LaAu₂In in #59 by r²SCAN -> elastic constant C44 2.1 GPa, elastic constant C55 15.1 GPa, elastic constant C66 33.4 GPa
AgBi₃Se₅ in #12 by r2SCAN+rVV10 -> elastic constant C46 -1.1 GPa
Ti5Al2C2N in R-3m by r²SCAN -> elastic constant C11 349 GPa, elastic constant C12 69.2 GPa, elastic constant C13 88.2 GPa, elastic constant C33 308 GPa, elastic constant C44 135 GPa, elastic constant C14 -0.8 GPa
SnNb₃S₆ in #193 by r²SCAN -> elastic constant C11 168 GPa, elastic constant C12 45.6 GPa, elastic constant C13 21.4 GPa, elastic constant C33 96.3 GPa, elastic constant C44 29.8 GPa
Zr₅InPb₃ in #193 by r²SCAN -> elastic constant C11 191 GPa, elastic constant C12 72.9 GPa, elastic constant C13 51.7 GPa, elastic constant C33 200 GPa, elastic constant C44 56.2 GPa
NbNi9Cu2 in P4/mmm by r²SCAN -> elastic constant C11 289 GPa, elastic constant C12 169 GPa, elastic constant C13 181 GPa, elastic constant C33 270 GPa, elastic constant C44 130 GPa, elastic constant C66 119 GPa
Dy₂HfS₅ in #62 by r²SCAN -> elastic constant C11 137 GPa, elastic constant C12 70.9 GPa, elastic constant C13 57.1 GPa, elastic constant C22 179 GPa, elastic constant C23 61.8 GPa, elastic constant C33 156 GPa
Y₈ZnSe₄S₃ in #166 by r²SCAN -> elastic constant C11 138 GPa, elastic constant C12 44.3 GPa, elastic constant C13 59.0 GPa, elastic constant C33 123 GPa, elastic constant C44 63.0 GPa, elastic constant C14 -24.1 GPa